Computed values

rev-vdW-DF2 gives the RhCl(CO)2 + O → RhCl(CO) + CO2 reaction with all species adsorbed on Rh(111) (remark: the saddle is only one stage's, and another may be higher; a lower path, on which other bonds change too, may exist; DFT didn't follow the whole path) a Rh-C distance in the transition state (breaking bond) of 2.06 Å, a C-O distance in the transition state (forming bond) of 1.73 Å, a magnitude of the transition state's imaginary frequency (rigid slab) of 361 cm-1, a net Bader charge on the adsorbate in the transition state of -0.87 e and a zero-point correction to the forward barrier of -0.03 eV.